Calculated properties

r2SCAN run on Ti5Sn3 (P63/mcm) finished: shear modulus of elasticity = 54 GPa, Young's modulus of elasticity = 140 GPa